Computed values

At the r2SCAN+rVV10 level, a neutral F vacancy defect (Vac_{F}) (1-fold site) in lead tetrafluoride (#139) (25-atom cell, Pb-rich) (remark: doubtful: it includes the strain energy of another functional's geometry) shows a formation energy E_f of -0.53 eV.
At the PET-OMat-S (machine-learned potential) level, a neutral Ta antisite on the Mo site (Ta_{Mo}) in TaMoTe4 (#187) (24-atom cell, from the pure elements) (remark: doubtful: it includes the strain energy of another functional's geometry) shows a formation energy E_f of -0.30 eV.